Relaxed structures from a DFT study of an adlayer of atomic I on Al-terminated D023-ZrAl3(110)

They can include metastable forms and reference structures, such as a clean host or a free molecule. Learned potentials proposed many of the starting structures, and made any amorphous part.

A slab (Al66I11Zr18), relaxed in rev-vdW-DF2 with the first 48 atoms held:
95
Lattice="12.1265 0 0 -0.2084 12.1247 0 0 0 25" pbc="T T F"
Al 6.063 0 6
Al 0.993 1.01 6
Al 8.05 2.021 6
Al 2.979 3.031 6
Al 10.036 4.042 6
Al 4.966 5.052 6
Al -0.104 6.062 6
Al 6.952 7.073 6
Al 1.882 8.083 6
Al 8.938 9.094 6
Al 3.869 10.104 6
Al 10.925 11.114 6
Al 3.529 0.505 7.417
Zr 10.662 1.439 7.417
Zr 5.437 2.602 7.417
Al 0.444 3.537 7.417
Al 7.502 4.546 7.417
Zr 2.508 5.481 7.417
Zr 9.41 6.644 7.417
Al 4.416 7.579 7.417
Al 11.474 8.588 7.417
Zr 6.481 9.523 7.417
Zr 1.256 10.685 7.417
Al 8.389 11.62 7.417
Al 6.063 0 8.834
Al 0.993 1.01 8.834
Al 8.05 2.021 8.834
Al 2.979 3.031 8.834
Al 10.036 4.042 8.834
Al 4.966 5.052 8.834
Al -0.104 6.062 8.834
Al 6.952 7.073 8.834
Al 1.882 8.083 8.834
Al 8.938 9.094 8.834
Al 3.869 10.104 8.834
Al 10.925 11.114 8.834
Zr 3.451 0.581 10.25
Al 10.584 1.516 10.25
Al 5.515 2.525 10.25
Zr 0.522 3.46 10.25
Zr 7.423 4.623 10.25
Al 2.43 5.558 10.25
Al 9.488 6.567 10.25
Zr 4.495 7.502 10.25
Zr 11.396 8.665 10.25
Al 6.403 9.599 10.25
Al 1.334 10.608 10.25
Zr 8.467 11.543 10.25
Al 8.05 2.003 11.544
Al 10.042 4.041 11.557
Al 1.928 8.088 11.553
Al 3.862 10.096 11.58
Al 5.838 12.115 11.605
Al 1.024 1.013 11.699
Al 2.991 3.025 11.689
Al 4.975 5.049 11.701
Al 12.019 6.076 11.655
Al 8.928 9.068 11.707
Al 10.921 11.091 11.718
Al 6.907 7.063 11.761
Zr 10.678 1.434 12.962
Al 7.648 4.34 13.094
Zr 2.548 5.471 13.134
Zr 9.339 6.62 13.086
Al 4.383 7.647 13.115
Zr 6.495 9.535 13.076
Zr 1.255 10.661 13.104
Zr 5.443 2.607 13.155
Al 3.466 0.554 13.331
Al 0.487 3.485 13.323
Al 8.495 11.553 13.382
Al 11.309 8.659 13.45
Al 1.689 7.962 14.164
Al 4.034 10.182 14.21
Al 8.109 1.923 14.264
Al 10.125 4.009 14.266
Al 6.136 0.001 14.354
Al 0.882 0.974 14.527
Al 5.22 5.218 14.484
Al 11.895 6.06 14.465
Al 2.914 2.985 14.557
Al 8.906 9.138 14.635
Al 10.876 11.19 14.713
I 7.481 6.163 15.579
Al 6.402 9.272 16.044
I 3.147 5.812 16.147
I 2.167 9.849 16.103
I 5.436 3.029 16.199
I 9.311 2.828 16.577
I 1.773 2.086 16.818
I 11.768 6.159 17.079
I 6.167 11.842 17.06
I 8.834 8.874 17.324
I 11.139 11.567 17.298
I 5.115 8.249 18.084

A slab (Al66I11Zr18), relaxed in rev-vdW-DF2 with the first 48 atoms held:
95
Lattice="12.1265 0 0 -0.2084 12.1247 0 0 0 25" pbc="T T F"
Al 6.063 0 6
Al 0.993 1.01 6
Al 8.05 2.021 6
Al 2.979 3.031 6
Al 10.036 4.042 6
Al 4.966 5.052 6
Al -0.104 6.062 6
Al 6.952 7.073 6
Al 1.882 8.083 6
Al 8.938 9.094 6
Al 3.869 10.104 6
Al 10.925 11.114 6
Al 3.529 0.505 7.417
Zr 10.662 1.439 7.417
Zr 5.437 2.602 7.417
Al 0.444 3.537 7.417
Al 7.502 4.546 7.417
Zr 2.508 5.481 7.417
Zr 9.41 6.644 7.417
Al 4.416 7.579 7.417
Al 11.474 8.588 7.417
Zr 6.481 9.523 7.417
Zr 1.256 10.685 7.417
Al 8.389 11.62 7.417
Al 6.063 0 8.834
Al 0.993 1.01 8.834
Al 8.05 2.021 8.834
Al 2.979 3.031 8.834
Al 10.036 4.042 8.834
Al 4.966 5.052 8.834
Al -0.104 6.062 8.834
Al 6.952 7.073 8.834
Al 1.882 8.083 8.834
Al 8.938 9.094 8.834
Al 3.869 10.104 8.834
Al 10.925 11.114 8.834
Zr 3.451 0.581 10.25
Al 10.584 1.516 10.25
Al 5.515 2.525 10.25
Zr 0.522 3.46 10.25
Zr 7.423 4.623 10.25
Al 2.43 5.558 10.25
Al 9.488 6.567 10.25
Zr 4.495 7.502 10.25
Zr 11.396 8.665 10.25
Al 6.403 9.599 10.25
Al 1.334 10.608 10.25
Zr 8.467 11.543 10.25
Al 6.075 0.024 11.54
Al 8.023 2.031 11.616
Al 10.006 4.054 11.6
Al 12.019 6.053 11.627
Al 1.923 8.099 11.589
Al 0.989 0.987 11.706
Al 2.963 2.993 11.696
Al 4.996 5.044 11.7
Al 6.954 7.071 11.713
Al 8.914 9.07 11.689
Al 3.871 10.129 11.653
Al 10.901 11.078 11.783
Zr 10.645 1.467 12.982
Zr 2.516 5.46 12.964
Zr 5.434 2.566 13.099
Zr 6.454 9.521 13.125
Zr 1.246 10.64 13.095
Zr 9.428 6.687 13.159
Al 11.614 8.428 13.176
Al 8.269 11.731 13.182
Al 0.49 3.502 13.252
Al 7.486 4.579 13.275
Al 4.466 7.48 13.274
Al 3.345 0.593 13.35
Al 5.628 11.997 14.165
Al 8.301 2.185 14.331
Al 1.958 7.983 14.325
Al 10.168 4.088 14.352
Al 9.181 9.429 14.427
Al 2.933 3.131 14.536
Al 4.87 5.029 14.536
Al 0.061 5.944 14.487
Al 3.749 10.108 14.499
Al 0.747 1.002 14.582
Al 6.903 6.949 14.627
Al 10.172 11.892 15.246
I 6.305 1.757 16.011
I 0.313 10.514 16.026
I 9.507 7.295 16.131
I 6.652 9.282 16.101
I 3.137 7.854 16.665
I 1.734 2.239 16.785
I 9.577 3.498 16.843
I 6.057 5.445 16.905
I 3.807 11.37 16.913
I 0.358 5.754 17.102
I 9.16 11.792 17.629

A slab (Al66I11Zr18), relaxed in rev-vdW-DF2 with the first 48 atoms held:
95
Lattice="12.1265 0 0 -0.2084 12.1247 0 0 0 25" pbc="T T F"
Al 6.063 0 6
Al 0.993 1.01 6
Al 8.05 2.021 6
Al 2.979 3.031 6
Al 10.036 4.042 6
Al 4.966 5.052 6
Al -0.104 6.062 6
Al 6.952 7.073 6
Al 1.882 8.083 6
Al 8.938 9.094 6
Al 3.869 10.104 6
Al 10.925 11.114 6
Al 3.529 0.505 7.417
Zr 10.662 1.439 7.417
Zr 5.437 2.602 7.417
Al 0.444 3.537 7.417
Al 7.502 4.546 7.417
Zr 2.508 5.481 7.417
Zr 9.41 6.644 7.417
Al 4.416 7.579 7.417
Al 11.474 8.588 7.417
Zr 6.481 9.523 7.417
Zr 1.256 10.685 7.417
Al 8.389 11.62 7.417
Al 6.063 0 8.834
Al 0.993 1.01 8.834
Al 8.05 2.021 8.834
Al 2.979 3.031 8.834
Al 10.036 4.042 8.834
Al 4.966 5.052 8.834
Al -0.104 6.062 8.834
Al 6.952 7.073 8.834
Al 1.882 8.083 8.834
Al 8.938 9.094 8.834
Al 3.869 10.104 8.834
Al 10.925 11.114 8.834
Zr 3.451 0.581 10.25
Al 10.584 1.516 10.25
Al 5.515 2.525 10.25
Zr 0.522 3.46 10.25
Zr 7.423 4.623 10.25
Al 2.43 5.558 10.25
Al 9.488 6.567 10.25
Zr 4.495 7.502 10.25
Zr 11.396 8.665 10.25
Al 6.403 9.599 10.25
Al 1.334 10.608 10.25
Zr 8.467 11.543 10.25
Al 8.032 2.011 11.572
Al 10.032 4.053 11.619
Al -0.101 6.068 11.552
Al 1.921 8.072 11.621
Al 3.869 10.1 11.619
Al 5.852 12.123 11.562
Al 1.001 0.987 11.745
Al 2.979 3.03 11.681
Al 4.979 5.061 11.707
Al 6.958 7.066 11.706
Al 8.927 9.089 11.699
Al 10.911 11.088 11.766
Zr 10.636 1.459 12.975
Zr 5.463 2.564 13.084
Zr 2.503 5.431 13.12
Zr 9.442 6.688 13.121
Al 11.659 8.43 13.071
Zr 6.479 9.5 13.127
Zr 1.238 10.63 13.096
Al 3.491 0.42 13.247
Al 7.565 4.553 13.249
Al 8.317 11.677 13.168
Al 0.458 3.463 13.255
Al 4.475 7.475 13.387
Al 8.229 2.091 14.219
Al -0.082 5.992 14.236
Al 5.758 11.993 14.248
Al 2.945 2.726 14.42
Al 10.116 4.004 14.439
Al 3.802 10.062 14.407
Al 1.967 7.987 14.469
Al 9.267 9.416 14.475
Al 5.066 4.938 14.561
Al 6.974 6.961 14.572
Al 0.681 1.142 14.759
Al 10.121 11.96 15.258
I 0.24 10.54 15.881
I 6.36 1.837 16.103
I 10.14 7.348 16.136
I 6.994 9.266 16.138
I 2.779 4.655 16.172
I 6.403 5.599 16.887
I 3.908 11.071 16.859
I 10.019 3.831 17.027
I 2.014 7.815 17.144
I 1.147 1.66 17.302
I 9.2 11.974 17.664

A slab (Al66I11Zr18), relaxed in rev-vdW-DF2 with the first 48 atoms held:
95
Lattice="12.1265 0 0 -0.2084 12.1247 0 0 0 25" pbc="T T F"
Al 6.063 0 6
Al 0.993 1.01 6
Al 8.05 2.021 6
Al 2.979 3.031 6
Al 10.036 4.042 6
Al 4.966 5.052 6
Al -0.104 6.062 6
Al 6.952 7.073 6
Al 1.882 8.083 6
Al 8.938 9.094 6
Al 3.869 10.104 6
Al 10.925 11.114 6
Al 3.529 0.505 7.417
Zr 10.662 1.439 7.417
Zr 5.437 2.602 7.417
Al 0.444 3.537 7.417
Al 7.502 4.546 7.417
Zr 2.508 5.481 7.417
Zr 9.41 6.644 7.417
Al 4.416 7.579 7.417
Al 11.474 8.588 7.417
Zr 6.481 9.523 7.417
Zr 1.256 10.685 7.417
Al 8.389 11.62 7.417
Al 6.063 0 8.834
Al 0.993 1.01 8.834
Al 8.05 2.021 8.834
Al 2.979 3.031 8.834
Al 10.036 4.042 8.834
Al 4.966 5.052 8.834
Al -0.104 6.062 8.834
Al 6.952 7.073 8.834
Al 1.882 8.083 8.834
Al 8.938 9.094 8.834
Al 3.869 10.104 8.834
Al 10.925 11.114 8.834
Zr 3.451 0.581 10.25
Al 10.584 1.516 10.25
Al 5.515 2.525 10.25
Zr 0.522 3.46 10.25
Zr 7.423 4.623 10.25
Al 2.43 5.558 10.25
Al 9.488 6.567 10.25
Zr 4.495 7.502 10.25
Zr 11.396 8.665 10.25
Al 6.403 9.599 10.25
Al 1.334 10.608 10.25
Zr 8.467 11.543 10.25
Al 6.089 0.012 11.599
Al 8.05 2.021 11.596
Al 10.01 4.03 11.598
Al 12.021 6.05 11.625
Al 1.882 8.083 11.563
Al 3.87 10.116 11.625
Al 0.994 1.019 11.698
Al 2.979 3.022 11.698
Al 4.957 5.049 11.711
Al 6.941 7.067 11.672
Al 8.949 9.099 11.672
Al 10.934 11.117 11.712
Zr 9.388 6.647 12.963
Zr 6.502 9.519 12.963
Zr 10.66 1.428 13.132
Zr 5.44 2.615 13.133
Zr 2.5 5.491 13.11
Zr 1.265 10.674 13.112
Al 4.473 7.633 13.211
Al 11.417 8.532 13.212
Al 7.49 4.624 13.251
Al 8.4 11.543 13.25
Al 3.536 0.493 13.382
Al 0.437 3.548 13.382
Al 1.883 8.082 14.223
Al 10.003 4.124 14.331
Al 5.888 12.043 14.333
Al 8.049 2.021 14.368
Al 11.903 6.111 14.443
Al 3.987 10.055 14.442
Al 1.054 0.999 14.537
Al 2.918 3.042 14.537
Al 5.068 5.296 14.537
Al 10.823 10.871 14.537
Al 6.999 7.111 14.596
Al 8.891 9.055 14.596
I 10.74 0.842 16.145
I 5.353 3.198 16.145
I 2.969 6.061 16.143
I 0.793 10.108 16.145
I 7.138 0.241 16.734
I 8.954 3.799 16.73
I 1.981 2.023 16.895
I 11.713 6.294 17.04
I 4.174 9.869 17.039
I 6.619 6.778 17.144
I 9.269 9.387 17.144

A slab (Al66I12Zr18), relaxed in rev-vdW-DF2 with the first 48 atoms held:
96
Lattice="12.1265 0 0 -0.2084 12.1247 0 0 0 25" pbc="T T F"
Al 6.063 0 6
Al 0.993 1.01 6
Al 8.05 2.021 6
Al 2.979 3.031 6
Al 10.036 4.042 6
Al 4.966 5.052 6
Al -0.104 6.062 6
Al 6.952 7.073 6
Al 1.882 8.083 6
Al 8.938 9.094 6
Al 3.869 10.104 6
Al 10.925 11.114 6
Al 3.529 0.505 7.417
Zr 10.662 1.439 7.417
Zr 5.437 2.602 7.417
Al 0.444 3.537 7.417
Al 7.502 4.546 7.417
Zr 2.508 5.481 7.417
Zr 9.41 6.644 7.417
Al 4.416 7.579 7.417
Al 11.474 8.588 7.417
Zr 6.481 9.523 7.417
Zr 1.256 10.685 7.417
Al 8.389 11.62 7.417
Al 6.063 0 8.834
Al 0.993 1.01 8.834
Al 8.05 2.021 8.834
Al 2.979 3.031 8.834
Al 10.036 4.042 8.834
Al 4.966 5.052 8.834
Al -0.104 6.062 8.834
Al 6.952 7.073 8.834
Al 1.882 8.083 8.834
Al 8.938 9.094 8.834
Al 3.869 10.104 8.834
Al 10.925 11.114 8.834
Zr 3.451 0.581 10.25
Al 10.584 1.516 10.25
Al 5.515 2.525 10.25
Zr 0.522 3.46 10.25
Zr 7.423 4.623 10.25
Al 2.43 5.558 10.25
Al 9.488 6.567 10.25
Zr 4.495 7.502 10.25
Zr 11.396 8.665 10.25
Al 6.403 9.599 10.25
Al 1.334 10.608 10.25
Zr 8.467 11.543 10.25
Al 6.053 0.013 11.537
Al 8.021 1.99 11.547
Al 10.005 4.032 11.605
Al 12.019 6.022 11.621
Al 1.9 8.088 11.601
Al 10.947 11.112 11.638
Al 0.993 1.006 11.7
Al 2.97 3.005 11.708
Al 4.999 5.059 11.693
Al 6.978 7.1 11.733
Al 3.848 10.135 11.662
Al 8.975 9.156 11.891
Zr 2.522 5.455 12.973
Zr 10.644 1.387 13.098
Zr 5.422 2.591 13.076
Zr 9.456 6.634 13.105
Al 11.598 8.424 13.138
Zr 6.403 9.546 13.113
Zr 1.167 10.662 13.137
Al 8.215 11.71 13.133
Al 7.457 4.619 13.259
Al 4.446 7.502 13.252
Al 0.513 3.473 13.383
Al 3.316 0.63 13.46
Al 8.191 2.185 14.145
Al 5.597 12.013 14.156
Al 10.55 10.966 14.34
Al 10.088 4.082 14.358
Al 0.015 5.961 14.45
Al 1.948 7.969 14.355
Al 4.858 5.038 14.513
Al 3.728 10.087 14.505
Al 7.005 7.092 14.649
Al 0.909 1.093 14.675
Al 2.92 3.137 14.755
I 9.445 7.352 15.919
Al 10.3 1.283 15.997
I 6.36 1.785 15.963
I 6.667 9.453 16.038
I 0.108 10.028 16.113
I 3.149 7.917 16.697
I 6.155 5.653 16.759
I 3.579 11.562 16.772
I 9.439 3.664 17.017
I 0.306 5.763 17.033
I 0.477 1.41 17.322
I 3.373 3.377 17.343
I 8.927 11.816 17.692

A slab (Al66I12Zr18), relaxed in rev-vdW-DF2 with the first 48 atoms held:
96
Lattice="12.1265 0 0 -0.2084 12.1247 0 0 0 25" pbc="T T F"
Al 6.063 0 6
Al 0.993 1.01 6
Al 8.05 2.021 6
Al 2.979 3.031 6
Al 10.036 4.042 6
Al 4.966 5.052 6
Al -0.104 6.062 6
Al 6.952 7.073 6
Al 1.882 8.083 6
Al 8.938 9.094 6
Al 3.869 10.104 6
Al 10.925 11.114 6
Al 3.529 0.505 7.417
Zr 10.662 1.439 7.417
Zr 5.437 2.602 7.417
Al 0.444 3.537 7.417
Al 7.502 4.546 7.417
Zr 2.508 5.481 7.417
Zr 9.41 6.644 7.417
Al 4.416 7.579 7.417
Al 11.474 8.588 7.417
Zr 6.481 9.523 7.417
Zr 1.256 10.685 7.417
Al 8.389 11.62 7.417
Al 6.063 0 8.834
Al 0.993 1.01 8.834
Al 8.05 2.021 8.834
Al 2.979 3.031 8.834
Al 10.036 4.042 8.834
Al 4.966 5.052 8.834
Al -0.104 6.062 8.834
Al 6.952 7.073 8.834
Al 1.882 8.083 8.834
Al 8.938 9.094 8.834
Al 3.869 10.104 8.834
Al 10.925 11.114 8.834
Zr 3.451 0.581 10.25
Al 10.584 1.516 10.25
Al 5.515 2.525 10.25
Zr 0.522 3.46 10.25
Zr 7.423 4.623 10.25
Al 2.43 5.558 10.25
Al 9.488 6.567 10.25
Zr 4.495 7.502 10.25
Zr 11.396 8.665 10.25
Al 6.403 9.599 10.25
Al 1.334 10.608 10.25
Zr 8.467 11.543 10.25
Al 10.025 4.02 11.546
Al 8.063 2.003 11.621
Al -0.103 6.066 11.601
Al 1.852 8.078 11.567
Al 3.878 10.103 11.617
Al 5.9 12.12 11.613
Al 1.005 1.036 11.691
Al 6.977 7.074 11.679
Al 8.937 9.101 11.694
Al 10.9 11.126 11.68
Al 3.001 3.051 11.764
Al 4.986 5.066 11.826
Zr 1.259 10.733 12.963
Zr 10.678 1.454 13.12
Zr 5.449 2.549 13.104
Al 7.647 4.405 13.127
Zr 2.492 5.527 13.083
Zr 9.457 6.653 13.092
Al 3.542 0.437 13.242
Al 0.59 3.407 13.238
Al 4.321 7.675 13.163
Al 11.442 8.695 13.228
Zr 6.488 9.433 13.151
Al 8.461 11.525 13.29
Al 10.283 4.19 14.168
Al 7.882 1.846 14.328
Al -0.018 6.195 14.323
Al 1.824 8.249 14.273
Al 6.813 6.739 14.417
Al 5.861 11.993 14.38
Al 3.772 10.145 14.455
Al 11.023 11.106 14.502
Al 9.034 9.106 14.6
Al 1.057 0.844 14.737
Al 6.017 4.381 15.335
Al 1.78 3.955 15.507
I 3.855 2.188 15.765
I 3.77 5.896 15.921
I 9.87 2.342 16.072
I 6.613 8.817 16.133
I 9.306 6.447 16.169
I 0.651 7.758 16.618
I 9.989 10.359 16.831
I 6.795 0.264 16.909
I 3.502 10.094 17.058
I 0.945 0.51 17.325
I 0.641 4.199 17.769
I 6.67 4.175 17.821

A slab (Al66I12Zr18), relaxed in rev-vdW-DF2 with the first 48 atoms held:
96
Lattice="12.1265 0 0 -0.2084 12.1247 0 0 0 25" pbc="T T F"
Al 6.063 0 6
Al 0.993 1.01 6
Al 8.05 2.021 6
Al 2.979 3.031 6
Al 10.036 4.042 6
Al 4.966 5.052 6
Al -0.104 6.062 6
Al 6.952 7.073 6
Al 1.882 8.083 6
Al 8.938 9.094 6
Al 3.869 10.104 6
Al 10.925 11.114 6
Al 3.529 0.505 7.417
Zr 10.662 1.439 7.417
Zr 5.437 2.602 7.417
Al 0.444 3.537 7.417
Al 7.502 4.546 7.417
Zr 2.508 5.481 7.417
Zr 9.41 6.644 7.417
Al 4.416 7.579 7.417
Al 11.474 8.588 7.417
Zr 6.481 9.523 7.417
Zr 1.256 10.685 7.417
Al 8.389 11.62 7.417
Al 6.063 0 8.834
Al 0.993 1.01 8.834
Al 8.05 2.021 8.834
Al 2.979 3.031 8.834
Al 10.036 4.042 8.834
Al 4.966 5.052 8.834
Al -0.104 6.062 8.834
Al 6.952 7.073 8.834
Al 1.882 8.083 8.834
Al 8.938 9.094 8.834
Al 3.869 10.104 8.834
Al 10.925 11.114 8.834
Zr 3.451 0.581 10.25
Al 10.584 1.516 10.25
Al 5.515 2.525 10.25
Zr 0.522 3.46 10.25
Zr 7.423 4.623 10.25
Al 2.43 5.558 10.25
Al 9.488 6.567 10.25
Zr 4.495 7.502 10.25
Zr 11.396 8.665 10.25
Al 6.403 9.599 10.25
Al 1.334 10.608 10.25
Zr 8.467 11.543 10.25
Al 6.063 0.022 11.563
Al 8.055 2.027 11.555
Al 10.025 4.04 11.59
Al -0.08 6.042 11.55
Al 1.915 8.095 11.604
Al 3.869 10.134 11.624
Al 10.917 11.11 11.6
Al 0.989 1.023 11.677
Al 4.953 5.057 11.709
Al 6.946 7.063 11.675
Al 8.936 9.097 11.695
Al 2.966 3.025 11.778
Zr 1.187 10.739 13.03
Zr 5.473 2.587 13.127
Zr 2.475 5.498 13.103
Zr 9.416 6.67 13.148
Al 11.633 8.425 13.076
Zr 6.471 9.509 13.137
Al 8.191 11.758 13.064
Zr 10.722 1.333 13.193
Al 0.442 3.476 13.225
Al 3.443 0.544 13.332
Al 7.47 4.612 13.324
Al 4.405 7.537 13.405
Al 8.271 2.134 14.165
Al 12.009 5.999 14.214
Al 10.069 4.068 14.349
Al 5.647 11.987 14.268
Al 1.845 8.166 14.437
Al 8.984 9.185 14.447
Al 3.702 10.118 14.392
Al 4.975 5.005 14.506
Al 6.875 7.013 14.508
Al 1.181 1.217 14.624
Al 3.219 2.907 15.043
I 11.009 10.907 14.958
I 6.552 1.775 16.073
I 1.531 5.045 16.127
Al 10.438 1.507 16.212
I 9.696 7.308 16.236
I 7.062 9.864 16.185
I 5.872 6.076 16.84
I 3.817 11.092 16.856
I 1.151 8.512 16.961
I 9.918 3.952 17.154
I 0.725 1.011 17.294
I 3.765 2.935 17.738
I 9.264 0.2 18.159

A slab (Al66I12Zr18), relaxed in rev-vdW-DF2 with the first 48 atoms held:
96
Lattice="12.1265 0 0 -0.2084 12.1247 0 0 0 25" pbc="T T F"
Al 6.063 0 6
Al 0.993 1.01 6
Al 8.05 2.021 6
Al 2.979 3.031 6
Al 10.036 4.042 6
Al 4.966 5.052 6
Al -0.104 6.062 6
Al 6.952 7.073 6
Al 1.882 8.083 6
Al 8.938 9.094 6
Al 3.869 10.104 6
Al 10.925 11.114 6
Al 3.529 0.505 7.417
Zr 10.662 1.439 7.417
Zr 5.437 2.602 7.417
Al 0.444 3.537 7.417
Al 7.502 4.546 7.417
Zr 2.508 5.481 7.417
Zr 9.41 6.644 7.417
Al 4.416 7.579 7.417
Al 11.474 8.588 7.417
Zr 6.481 9.523 7.417
Zr 1.256 10.685 7.417
Al 8.389 11.62 7.417
Al 6.063 0 8.834
Al 0.993 1.01 8.834
Al 8.05 2.021 8.834
Al 2.979 3.031 8.834
Al 10.036 4.042 8.834
Al 4.966 5.052 8.834
Al -0.104 6.062 8.834
Al 6.952 7.073 8.834
Al 1.882 8.083 8.834
Al 8.938 9.094 8.834
Al 3.869 10.104 8.834
Al 10.925 11.114 8.834
Zr 3.451 0.581 10.25
Al 10.584 1.516 10.25
Al 5.515 2.525 10.25
Zr 0.522 3.46 10.25
Zr 7.423 4.623 10.25
Al 2.43 5.558 10.25
Al 9.488 6.567 10.25
Zr 4.495 7.502 10.25
Zr 11.396 8.665 10.25
Al 6.403 9.599 10.25
Al 1.334 10.608 10.25
Zr 8.467 11.543 10.25
Al 6.062 0.019 11.543
Al 8.023 2.039 11.6
Al 10.019 4.056 11.598
Al -0.084 6.045 11.626
Al 1.928 8.074 11.615
Al 3.867 10.078 11.625
Al 2.998 3.029 11.651
Al 4.98 5.051 11.689
Al 6.954 7.068 11.722
Al 8.909 9.077 11.658
Al 0.994 0.994 11.752
Al 10.903 11.089 11.767
Zr 10.623 1.465 12.97
Al 3.58 0.361 13.13
Zr 5.475 2.577 13.056
Zr 2.545 5.396 13.11
Zr 6.456 9.537 13.113
Zr 1.22 10.642 13.133
Al 0.43 3.526 13.242
Al 7.578 4.572 13.235
Zr 9.456 6.722 13.16
Al 11.693 8.374 13.154
Al 8.264 11.757 13.156
Al 4.483 7.482 13.293
Al 5.768 12.032 14.216
Al 8.268 2.149 14.338
Al 2.83 2.572 14.323
Al 9.218 9.498 14.333
Al 10.131 4.099 14.365
Al 2.029 7.971 14.405
Al 5.151 5.021 14.521
Al 3.79 10.096 14.469
Al 0.018 5.976 14.555
Al 6.972 7.058 14.626
Al 0.525 1.294 14.869
Al 10.109 11.922 15.25
I 0.156 10.34 15.925
I 6.196 1.873 16.021
I 3.017 4.479 16.101
I 9.535 7.517 16.101
I 6.566 9.407 16.11
I 3.574 11.571 16.728
I 9.471 3.509 16.814
I 3.073 7.98 16.835
I 6.368 5.683 16.924
I 0.09 5.894 17.267
I 0.789 1.776 17.401
I 9.071 11.805 17.607

A slab (Al66I12Zr18), relaxed in rev-vdW-DF2 with the first 48 atoms held:
96
Lattice="12.1265 0 0 -0.2084 12.1247 0 0 0 25" pbc="T T F"
Al 6.063 0 6
Al 0.993 1.01 6
Al 8.05 2.021 6
Al 2.979 3.031 6
Al 10.036 4.042 6
Al 4.966 5.052 6
Al -0.104 6.062 6
Al 6.952 7.073 6
Al 1.882 8.083 6
Al 8.938 9.094 6
Al 3.869 10.104 6
Al 10.925 11.114 6
Al 3.529 0.505 7.417
Zr 10.662 1.439 7.417
Zr 5.437 2.602 7.417
Al 0.444 3.537 7.417
Al 7.502 4.546 7.417
Zr 2.508 5.481 7.417
Zr 9.41 6.644 7.417
Al 4.416 7.579 7.417
Al 11.474 8.588 7.417
Zr 6.481 9.523 7.417
Zr 1.256 10.685 7.417
Al 8.389 11.62 7.417
Al 6.063 0 8.834
Al 0.993 1.01 8.834
Al 8.05 2.021 8.834
Al 2.979 3.031 8.834
Al 10.036 4.042 8.834
Al 4.966 5.052 8.834
Al -0.104 6.062 8.834
Al 6.952 7.073 8.834
Al 1.882 8.083 8.834
Al 8.938 9.094 8.834
Al 3.869 10.104 8.834
Al 10.925 11.114 8.834
Zr 3.451 0.581 10.25
Al 10.584 1.516 10.25
Al 5.515 2.525 10.25
Zr 0.522 3.46 10.25
Zr 7.423 4.623 10.25
Al 2.43 5.558 10.25
Al 9.488 6.567 10.25
Zr 4.495 7.502 10.25
Zr 11.396 8.665 10.25
Al 6.403 9.599 10.25
Al 1.334 10.608 10.25
Zr 8.467 11.543 10.25
Al 6.09 0.009 11.594
Al 0.951 0.957 11.628
Al 8.068 2.051 11.599
Al 10.072 4.054 11.581
Al -0.1 6.08 11.563
Al 1.895 8.091 11.583
Al 3.869 10.088 11.595
Al 4.947 5.025 11.707
Al 6.963 7.065 11.718
Al 8.954 9.097 11.725
Al 2.935 2.981 11.833
Al 10.917 11.086 11.804
Zr 10.693 1.472 13.021
Zr 5.47 2.568 13.053
Al 0.374 3.619 13.101
Zr 2.494 5.487 13.062
Zr 9.429 6.664 13.14
Zr 6.545 9.534 13.139
Al 8.404 11.737 13.098
Al 3.656 0.374 13.158
Al 11.615 8.534 13.186
Zr 1.31 10.741 13.227
Al 4.473 7.523 13.323
Al 7.465 4.563 13.354
Al 10.016 4.029 14.332
Al 1.972 8.059 14.322
Al 5.991 12.09 14.278
Al 1.18 1.4 14.359
Al 8.098 2.071 14.41
Al -0.077 6.031 14.354
Al 3.928 10.013 14.373
Al 9.387 9.465 14.517
Al 4.982 4.988 14.572
Al 6.891 7.091 14.594
I 11.019 0.718 15.803
I 4.693 1.546 15.85
Al 11.682 10.085 15.847
I 2.65 4.428 15.861
Al 1.96 11.527 16.011
I 9.249 7.181 16.14
I 7.357 10.337 16.208
I 11.295 4.28 16.684
I 0.926 7.695 16.784
I 5.725 6.272 16.908
I 7.975 2.418 17.024
I 3.886 10.01 17.159
I 1.819 0.945 18.096
I 10.772 10.184 18.338
